{"compound": "subsurface interstitial B under the stepped Mo(321) surface", "system": "1.8 B atoms/nm², most stable site 2.15 to 4.3 Å deep", "method": "r²SCAN+rVV10 on rescaled rev-vdW-DF2 geometries", "remark": "the same calculation in rev-vdW-DF2 missed its lab check on pure metals", "solution energy of boron with respect to gaseous BH3 less 3/2 H2 (exothermic negative) [eV]": 0.55, "E − E(B on surface) [eV]": 1.86}
{"compound": "subsurface interstitial B under the Ru/Si-terminated CsCl-type RuSi(110) surface", "system": "areal boron concentration 1.4 nm⁻², lowest-energy configuration with the atom 2.15–4.3 Å below the surface", "method": "BEEF-vdW on rescaled rev-vdW-DF2 geometries", "remark": "the same calculation in rev-vdW-DF2 missed its lab check on pure metals", "solution energy of boron with respect to gaseous BH3 less 3/2 H2 (exothermic negative) [eV]": 0.85, "E − E(B on surface) [eV]": 0.72}
{"compound": "subsurface interstitial S under the Ir(111) surface", "system": "1.7 S atoms/nm², most stable site up to 2.15 Å deep", "method": "r²SCAN+rVV10 on rescaled rev-vdW-DF2 geometries", "remark": "the same calculation in rev-vdW-DF2 missed its lab check on pure metals; metastable, as a structure with a displaced host atom lies lower", "E_abs (S reference: H2S(g) − H2(g), exothermic if < 0) [eV]": 1.92, "E − E(S on surface) [eV]": 4.35}
{"compound": "subsurface oxygen occupying an interstitial position in Cu(100)", "system": "1.7 × 10¹⁴ O atoms/cm², most stable position down to a depth of 2.15 Å", "method": "rev-vdW-DF2", "remark": "this method missed its lab check on pure metals", "E_abs (O reference: H2O(g) − H2(g), exothermic if < 0) [eV]": 2.59, "E − E(O on surface) [eV]": 2.33}